| compound | symmetry | system | theory | result |
|---|---|---|---|---|
| Co2Se2BrCl | Pmm2 | - | PBEsol+DMFT at 600 K, paramagnetic | effective mass enhancement from dynamical mean-field theory 1.5; linear specific-heat coefficient γ (DMFT, per f.u.) 6.7 mJ/(mol K²); maximum instantaneous local moment along a single axis (DMFT) 1.36 μB; maximum persistent local moment μ_loc (one Cartesian component, paramagnetic DMFT) 0.2 μB; theoretical paramagnetic-phase band gap from dynamical mean-field theory 0.0 eV |
| lanthanum copper iron oxide (La2CuFeO6) | #148 | double counting: fixed, kelvin: 600 | PBEsol+DMFT at 600 K with a fixed double counting, paramagnetic | effective mass enhancement from dynamical mean-field theory 4.6; linear specific-heat coefficient γ (DMFT, per f.u.) 177.9 mJ/(mol K²); maximum persistent local moment μ_loc (one Cartesian component, paramagnetic DMFT) 2.8 μB; maximum instantaneous local moment along a single axis (DMFT) 3.05 μB |
| Sr2LaTi2O7 | I4mm | - | PBEsol+DMFT at 600 K, paramagnetic | effective mass enhancement from dynamical mean-field theory 1.5; linear specific-heat coefficient γ (DMFT, per f.u.) 21.0 mJ/(mol K²); maximum instantaneous local moment along a single axis (DMFT) 1.26 μB; maximum persistent local moment μ_loc (one Cartesian component, paramagnetic DMFT) 0.2 μB; theoretical paramagnetic-phase band gap from dynamical mean-field theory 0.0 eV |